| Compound | Space group | System | Method | Remark | Result |
|---|---|---|---|---|---|
| C | Fd-3m | lithium interstitial, charge state q = 0, spin S = 1/2, defect density 1×10²⁰ cm⁻³ | r²SCAN + T-matrix and Boltzmann transport | this method missed its lab check; leaves out scattering by the defect's spin or reorientation | avg. phonon-defect relaxation rate 1/τ_def (f = 4 THz) 0.14 ns⁻¹; avg. phonon-defect relaxation rate 1/τ_def (f = 6 THz) 0.77 ns⁻¹; avg. phonon-defect relaxation rate 1/τ_def (f = 8 THz) 2.8 ns⁻¹; avg. phonon-defect relaxation rate 1/τ_def (f = 12 THz) 24 ns⁻¹; avg. phonon-defect relaxation rate 1/τ_def (f = 16 THz) 100 ns⁻¹; avg. phonon-defect relaxation rate 1/τ_def (f = 24 THz) 110 ns⁻¹ |
| α-cristobalite SiO2(101) with 4.9 single silanols per nm² | - | loss peak (mostly the rock of CH3 bonded to N) in the infrared difference spectrum (after less before, reacting groups only, field normal to the surface, 20 cm-1 line width) of the step O-Hf(NEtMe)(OH)2* + H2O → O-Hf(OH)3* + HNEtMe (earlier: Hf(NEtMe)4 binds at O-H and loses NEtMe as HNEtMe, then H2O replaces the grafted group's NEtMe with OH, releasing HNEtMe (twice)), 1.6 nm² cell | r²SCAN+rVV10 | not checked against measurements; the product may have lower forms | integrated IR intensity of a single line as high as the loss peak, per cell 13 km/mol |
| gaseous Ni(OH)(hfac) | - | name: (hexafluoroacetylacetonato)(hydroxo)nickel | G0W0@ωB97X-D3(BJ)//ωB97X-D3(BJ) | not checked against measurements | vertical ionization energy from occupied level 1 (counted from the HOMO, degenerate levels as one) 10.3 eV; vertical ionization energy from occupied level 2 (counted from the HOMO, degenerate levels as one) 10.4 eV; vertical ionization energy from occupied level 3 (counted from the HOMO, degenerate levels as one) 10.6 eV; vertical ionization energy from occupied level 4 (counted from the HOMO, degenerate levels as one) 11.3 eV; vertical ionization energy from occupied level 5 (counted from the HOMO, degenerate levels as one) 11.4 eV; vertical ionization energy from occupied level 6 (counted from the HOMO, degenerate levels as one) 11.4 eV |
| the reaction CH3NH2* → CH2NH2* + H* on Al-terminated Ni2Al3(10-11) | - | - | r²SCAN+rVV10//rev-vdW-DF2 | not checked against measurements | reaction energy with each species adsorbed separately -0.52 eV |
| fivefold-coordinated site on the α-AlF3 (01-12) surface | - | ligand transfer F* + Hacac → acac* + HF, which hands acac to a top Al atom (originally bonded to 5 F), surface area of 1.92 nm² per cell | rev-vdW-DF2//r²SCAN+rVV10 | not checked against measurements | energy of adsorption before the reaction step (negative if bound) -2.08 eV; E_rxn, isolated reactants to isolated products -1.03 eV |
| otherwise clean Si (001)-2×1 surface with +1.5% in-plane lattice strain | - | reaction SiH2Cl* → SiH2* + Cl* (decomposition of an adsorbed fragment; the group's Cl moves to a surface Si atom that is three or more bonds from its site, and its Si atom bonds to a surface Si atom that is two bonds from its site) at the two atoms of one dimer (Si-SiH2Cl and Si-Cl), A = 2.44 nm² per surface cell | r²SCAN+rVV10 | the reference surface relaxed to a lower form | zero-point correction to the activation barrier -0.02 eV |
| perovskite-type BaZrO3 with 2 Y on the Zr sublattice and 1 vacancy on the O sublattice per 8 formula units | - | lowest-energy configuration found, zero stress, Pmm2, pseudocubic axes a ≤ b ≤ c, single domain at 0 K, clamped strain | r²SCAN+rVV10 with PBEsol's Born charges and ε∞ | not checked against measurements; the cell is polar, so this may be a frozen ferroelectric's response | large-signal permittivity along a over ±1 MV/cm 44.0; induced polarization along the a axis at E = 1 MV/cm 3.80 μC cm⁻²; energy stored per unit volume at 1 MV/cm in the a direction 1.90 J/cm³ |
| a single N adatom on Ag(100) | - | - | r²SCAN+rVV10 | this method missed its lab check on barriers | hopping diffusion barrier E_hop along the lowest-barrier direction 1.045 eV |
| elementary step SiH4* → SiH3* + H* on the Si termination of tetragonal MoSi2(112) at 4.8 nm⁻² Cl precoverage | - | in-plane cell area 1.24 nm² | harmonic transition-state theory on RPBE//rev-vdW-DF2 | the surface itself rearranges; the layer rearranges into a higher form than its reference, and a lower one may exist; the saddle has no imaginary mode on a rigid slab | log10 of the backward rate constant in site⁻¹ s⁻¹ at 300 °C and unit coverages 6.4 |
| HfO2 | Pca2_1 | titanium-on-hafnium substitution neighboring a zirconium-on-hafnium substitution, charge -2, spin 1, about C1 symmetry, nucleus: O with 1 Zr at 2.03 Å, 1 Hf at 2.04 Å and 1 Ti at 2.15 Å, 2.15 Å from the atom with the most spin | HSE06 | the electron may be partly the host's own | a_iso(¹⁷O) 3.80 MHz; ¹⁷O anisotropic hfi parameter (A∥ − a)/2 -0.27 MHz; spin density integrated over the atom's Voronoi cell 0.033 electrons; PAW-sphere s spin population of the atom -0.001 electrons; l = 1 component of the spin population in the atom's PAW sphere -0.005 electrons |
| MgZnSe2 | P-4m2 | boron-on-selenium substitution, atomically ordered alloy | DD-RSH-CAM | - | (0/-1) CTL above the VBM 2.09 eV; (0/-1) CTL below the CBM 1.66 eV; (-1/-2) CTL above the VBM 3.34 eV; (-1/-2) CTL below the CBM 0.41 eV |
| reaction AlH(N(CH3)2)* → AlH* + N(CH3)2* on Al/Cu-terminated η2-CuAl(001) (axes b < c < a) | - | - | rev-vdW-DF2 | - | d(Al–N) at the transition state for the bond being cleaved 3.20 Å; magnitude of the TS imaginary frequency with the slab atoms held fixed 40 cm-1; net adsorbate charge at the transition state from Bader analysis -0.98 e; ZPE correction to Ea,fwd -0.04 eV |
| amorphous ternary oxide containing indium and zinc in a mole ratio of 1 to 5 | - | Zn atom (bonded to 4 O at 1.94 to 2.01 Å) (the lower in coupling of 2 such), pristine, quenched model 6 | HSE06 on r²SCAN geometries | such values missed their lab check; a learned potential made the glass; the sign means little, as η is near 1 | ⁶⁷Zn quadrupolar coupling constant C_Q -12.8 MHz |
| In2O3 (Ia-3) with As on 3.12% of the In sites (9.5×10²⁰ cm⁻³) | - | periodic array of neutral dopants, site beside 6 O, at the undoped r2SCAN lattice, site symmetry 1, no spin-orbit coupling | TASK on r²SCAN geometries | not checked against measurements; another form is close in energy, and other methods may prefer it | calculated mean position of the second-lowest impurity band in the band gap with respect to the valence band top 1.48 eV; calculated lowest energy of the second-lowest impurity band in the forbidden gap, measured from the valence-band maximum 1.32 eV; calculated top of the second-lowest impurity band in the gap above the valence band edge 1.52 eV; occupation of the second-lowest in-gap impurity band 100 %; localisation on As of the next-to-lowest impurity band in the gap 25 %; fraction on the neighbours of As of the second-lowest impurity band in the gap 60 % |
| gaseous Zr(NHMe)(NMe2)3 | - | name: tris(dimethylamido)(methylamido)zirconium | ωB97M-V//ωB97X-D3(BJ) | the ion is at best metastable | Zr 4d contribution to the orbital occupied by the extra electron at the optimized anion geometry 64 %; Zr 5s contribution to the orbital occupied by the extra electron at the optimized anion geometry 20 %; N 2p contribution to the orbital occupied by the extra electron at the optimized anion geometry 4 %; fraction of the relaxed anion's excess-electron orbital outside the occupied free-atom shells 6 %; r_rms of the extra electron's orbital in the relaxed anion 2.2 Å |
| Ru | P6_3/mmc | pair of carbon and hydrogen interstitials, supercell of 96 sites, d(C–H) = 2.74 Å, 2 host neighbors in common, CN(C–Ru) = 6, CN(H–Ru) = 6 | RPBE on rescaled r²SCAN geometries | not checked against measurements | binding energy Eb (positive values indicate an attractive interaction) -0.051 eV |